Simulation summary

With PBE, we obtain for the (100) facet of tetragonal Na5ClBr4 [No. 139] (4.2 Å film) a VBM depth below vacuum of 6.2 eV.

With PBEsol, we obtain for the (010) facet of orthorhombic Ti2N2O [No. 36] (12.0 Å film) a VBM depth below vacuum of 4.7 eV.

Calculations on the (010) surface of In2GaSb2As [Cm] (9.0 Å film) with HSE06+D3(BJ) yield a VBM depth below vacuum of 5.1 eV.

With PBE, we obtain for the (11-20) facet of rhombohedral CdHgSeTe [No. 160] (6.8 Å film) a VBM depth below vacuum of 5.3 eV.

Calculations on a sheet of GaTe (gallium telluride) with AM05 yield a VBM depth below vacuum of 5.1 eV.

With PBE+D3(BJ), we obtain for the (010) facet of orthorhombic Ca2SnO4 (calcium tin oxide) [No. 55] (9.7 Å film) a VBM depth below vacuum of 5.3 eV.

With HSE06, we obtain for a (100) film of TiO2 (titanium oxide) (about 9 Å thick) a VBM depth below vacuum of 8.7 eV.

Calculations on the (001) facet of cubic SnOS [No. 198] (8.6 Å film) with HSE06@PBE yield a VBM depth below vacuum of 6.7 eV.

With r2SCAN, we obtain for the (11-20) facet of trigonal WMoN2 (tungsten molybdenum nitride) [No. 156] (5.9 Å film) a VBM depth below vacuum of 4.1 eV.

Calculations on the (11-20) facet of CuPt-ordered GaAlAs2 (4.0 Å film) with LDA yield a VBM depth below vacuum of 5.6 eV.

With PBEsol, we obtain for the (11-20) facet of hexagonal CaCdAsBr [No. 187] (9.6 Å film) a VBM depth below vacuum of 4.5 eV.

With LDA, we obtain for a sheet of rhombohedral GeBi2Te4 [No. 166] (2 layers) a VBM depth below vacuum of 5.1 eV.